{"compound": "ZnNH", "space_group": "Pmn21", "method": "G0W0@r²SCAN, before the exciton", "computed band gap by G0W0, before the exciton [eV]": 2.20}
{"compound": "ν-DyBO₃", "method": "G0W0@r²SCAN, before the exciton", "remark": "4f levels left out", "computed band gap by G0W0, before the exciton [eV]": 8.27}
{"compound": "wurtzite ZnSe", "space_group": "P63mc", "method": "G0W0@r²SCAN, before the exciton", "computed band gap by G0W0, before the exciton [eV]": 2.77}
{"compound": "Er₂Cs₃Sb₃", "space_group": "Cmcm", "method": "G0W0@r²SCAN, before the exciton", "remark": "4f levels left out", "computed band gap by G0W0, before the exciton [eV]": 1.51}
{"compound": "Sr12(O2)13", "space_group": "P-1", "method": "G0W0@r²SCAN, before the exciton", "computed band gap by G0W0, before the exciton [eV]": 3.32}
{"compound": "NbNa₇SiSe₈", "space_group": "P1", "method": "G0W0@r²SCAN, before the exciton", "computed band gap by G0W0, before the exciton [eV]": 3.29}
{"compound": "CaSnSiO5", "space_group": "C2/c", "method": "G0W0@r²SCAN, before the exciton", "computed band gap by G0W0, before the exciton [eV]": 6.34}
{"compound": "AlScCs₂S₄", "space_group": "C2/c", "method": "G0W0@r²SCAN, before the exciton", "computed band gap by G0W0, before the exciton [eV]": 5.16}
{"compound": "CaBa₂B₆O₁₂", "space_group": "R-3m", "method": "G0W0@r²SCAN, before the exciton", "computed band gap by G0W0, before the exciton [eV]": 8.07}
{"compound": "Li3AlP2", "space_group": "Ibam", "method": "G0W0@r²SCAN, before the exciton", "computed band gap by G0W0, before the exciton [eV]": 2.94}
{"compound": "RbClO₄", "space_group": "Pnma", "method": "G0W0@r²SCAN, before the exciton", "computed band gap by G0W0, before the exciton [eV]": 9.99}
{"compound": "WCaBa₂O₆", "space_group": "I4/m", "method": "G0W0@r²SCAN, before the exciton", "computed band gap by G0W0, before the exciton [eV]": 4.75}
{"compound": "PdAg₂Cl₅", "space_group": "P-1", "method": "G0W0@r²SCAN, before the exciton", "computed band gap by G0W0, before the exciton [eV]": 0.43}